Simulation summary

According to r2SCAN+rVV10, Se6 Sn1 Y3 [Cmc21, #36] has a states at the Fermi level per eV per atom of its element (Y 4d) of 0.080, a states at the Fermi level per eV per atom of its element (Sn 5s) of 0.38, a states at the Fermi level per eV per atom of its element (Sn 5p) of 0.072 and a states at the Fermi level per eV per atom of its element (Se 4p) of 0.13.